Simulation summary

Calculations on the In2AlP3 (11-20) surface in P3m1 (film 4.1 angstroms in thickness) with GGA-PBE yield an electron affinity of 3.64 eV.
Calculations on the chalcopyrite CuAlTe2 (110) surface (film 10.8 angstroms in thickness) with HSE yield an electron affinity of 3.98 eV.